DFT results

- MnNi<sub>14</sub>Sn in #123: MACE-MPA-0 (machine-learned potential) bulk modulus K 188 GPa
- C<sub>5</sub>N<sub>4</sub> in #161: HSE06+D3(BJ) atomic volume 14.4 Å3/atom